{"formula": "Ga2TeSe", "sg": "P-6m2", "case": "-2.4% uniaxial strain along [11-20]", "xc": "rVV10", "energy relative to the unstrained cell [meV/atom]": 3.576, "uniaxial stress, positive in tension [GPa]": -1.716}
{"formula": "MgCd3", "sg": "Pm-3m", "xc": "PET-OMAD-S (machine-learned potential)", "remark": "without LO-TO splitting", "highest zone-center phonon [cm⁻¹]": 192}
{"formula": "PtCl3I", "sg": "C2/m", "xc": "PET-MAD-S 1.6+D3(BJ) (machine-learned potential)", "remark": "doubtful", "bulk modulus [GPa]": 29}
{"formula": "WTiC", "sg": "P-3m1", "xc": "HSE06", "calculated band gap [eV]": 0.00}
{"formula": "In2Ga4AlP7", "sg": "Imm2", "case": "-2% uniaxial strain along [100]", "xc": "GGA-PBEsol", "remark": "without LO-TO splitting", "highest zone-center phonon [cm⁻¹]": 450}
{"formula": "BaAg2TiF8", "sg": "P2/m", "xc": "GGA-PBEsol", "bulk modulus [GPa]": 38}
{"formula": "Mg3AlB8", "sg": "P6/mmm", "xc": "GGA-PBEsol", "density of states within about 0.4 eV of the Fermi level [states/eV per atom]": 0.194, "shear modulus (Hill average) [GPa]": 136.0, "Young's modulus (Hill average) [GPa]": 319.4, "elastic constant C11 [GPa]": 498.0, "elastic constant C12 [GPa]": 64.44, "elastic constant C13 [GPa]": 12.41}
{"formula": "MgBi4O8", "sg": "P-1", "xc": "GGA-PBEsol", "remark": "doubtful", "static dielectric constant": 36.6}